AlMe2Cl adsorbed on bare tetragonal SrTiO3(001), TiO2-ended, coverage 0.83 per nm², reacted: split into AlCH3 (on O and Sr), CH3 (on Ti) and Cl (on Ti), 1 Al-C and 1 Al-Cl bonds opened by rev-vdW-DF2//r²SCAN+rVV10 (remark: not checked against measurements; the real surface's reconstruction is left out; counts from the monomer, though the vapour can be largely dimers; other products may be lower) -> adsorption energy of the reacted state relative to the gas-phase molecule (negative if exothermic) -3.02 eV